Crystal & Symmetry & Functional & Total magnetic moment per atom [μB/atom] \\
\hline
Ca2Be2ZrN4 & P21/c & r2SCAN & 0.00 \\